r²SCAN gives Ca$_5$ZnO$_6$ [C2/m, No. 12] a density of 3.83 g/cc, an E$_{compound}$ − E$_{competing}$ phases of 58 meV per atom and a cohesive energy (E$_{coh}$) of 5.31 eV atom⁻¹.